{"compound": "TiZn₂Si", "space_group": "P4/mmm", "system": "(001)-plane biaxial strain: -1%", "method": "HSE06", "softest optical mode frequency at q = 0 (negative if unstable) [cm⁻¹]": 156.3}
{"compound": "In₂Al₂As₃Sb", "space_group": "R3m", "method": "GFN1-xTB (tight binding)", "softest optical mode frequency at q = 0 (negative if unstable) [cm⁻¹]": -37.00}